{"compound": "GdNb₃O₆", "space_group": "P6₃22", "method": "r2SCAN", "G-modulus [GPa]": 104, "modulus of elasticity [GPa]": 259}
{"compound": "CaBi₃O₇", "space_group": "Pnma", "method": "r2SCAN", "net spin moment [μB/atom]": 0.00}
{"compound": "Ac₂Ti₂O₇", "space_group": "Imma", "method": "r2SCAN", "G-modulus [GPa]": 87, "modulus of elasticity [GPa]": 224}
{"compound": "Hg₂BeTe₃", "space_group": "Imm2", "method": "r2SCAN", "E_f [eV atom⁻¹]": -0.26}
{"compound": "K₃CuSn₂Si₂", "space_group": "Pmmn", "system": "(010) slab", "method": "r2SCAN", "ionisation energy [eV]": 2.32}
{"compound": "copper aluminium ditelluride", "space_group": "P4̄m2", "lab value": "CuAlTe2 (I-42d): band gap 2.06 eV", "method": "HSE06", "calculated bandgap [eV]": 1.64}
{"compound": "CsCu₃Se₃", "space_group": "P6₃/mcm", "system": "(101̄1) slab", "method": "r2SCAN+rVV10", "E_surf [J/m^2]": 0.13}
{"compound": "Ca₂CuTaO₆", "space_group": "P2₁/c", "method": "r2SCAN+U with independent particles and r2SCAN+U's gap, where absorption reaches 1 per μm", "E(α = 1 μm⁻¹) [eV]": 1.40}
{"compound": "Cu₁₅Si₄", "space_group": "I4̄3d", "method": "r2SCAN", "G-modulus [GPa]": 63, "modulus of elasticity [GPa]": 168}
{"compound": "V₂Mo₂O₁₁", "space_group": "P1", "method": "r2SCANh", "total (electronic + ionic) dielectric constant": 32.6}
{"compound": "BaAu₆In₄", "space_group": "P6̄", "method": "Eliashberg theory (on r2SCAN's linear response, with PBEsol's spin-orbit correction)", "electronic heat capacity coefficient calculated with r2SCAN, after any correction for spin-orbit interaction [mJ/(mol K²)]": 22.58, "Tc (anisotropic Eliashberg, r2SCAN, any SOC correction included) [K]": 3.3, "λep": 0.96, "superconducting Tc within the isotropic approximation to Eliashberg theory [K]": 3.2, "r2SCAN Fermi-surface spread of the superconducting gap Δk, including any spin-orbit correction [%]": 18, "r2SCAN London penetration depth λL in the clean limit, including any SOC correction [nm]": 61}
{"compound": "Ni2In2O7", "space_group": "Fd-3m", "method": "r2SCAN+U", "bulk modulus K [GPa]": 228}
{"compound": "ZnAl₃O₄N", "space_group": "R3m", "system": "temperature: 300, grain: 20", "method": "Boltzmann equation in PET-MAD, on a structure that the potential relaxed and DFT didn't", "average κL at 300 K (MLIP, BTE) [W m⁻¹ K⁻¹]": 16.35, "direction-averaged LTC in the isotopically pure limit at 300 K (MLP-based phonon BTE) [W m⁻¹ K⁻¹]": 16.50, "average phonon linewidth-to-frequency ratio at 300 K from the Boltzmann transport equation with a machine-learned interatomic potential [%]": 1.33, "wave-like tunneling fraction of κL at 300 K from the Boltzmann transport equation with a machine learning potential [%]": 2.01, "fractional four-phonon scattering rate Γ4/Γ_tot of heat-carrying phonons at 300 K from the Boltzmann transport equation (BTE) using an ML interatomic potential [%]": 7.8, "thermal-conductivity-weighted median phonon mean free path at 300 K from the BTE with a machine-learning interatomic potential [nm]": 13.9}
{"compound": "YGe2Si", "space_group": "Cmcm", "method": "r2SCAN+rVV10", "crystallographic density Dx [g/cm³]": 5.45, "energy above the convex hull of competing phases [meV/atom]": 80, "cohesive energy Ec [eV atom⁻¹]": 4.78, "total DOS at the Fermi energy [per eV per atom]": 0.28}
{"compound": "Cu2B2TeSe3", "space_group": "P21", "method": "HSE06, of the electrons alone, at long wavelengths", "optical refractive index": 2.832, "double refraction": 0.092}
{"compound": "FeSbO4", "space_group": "P21/c", "method": "Boltzmann equation in r2SCAN+U", "wave-like tunneling fraction of the lattice thermal conductivity at 300 K from the Boltzmann transport equation with r2SCAN+U [%]": 1.74, "average phonon linewidth-to-frequency ratio at 300 K from the Boltzmann transport equation with r2SCAN+U [%]": 1.16}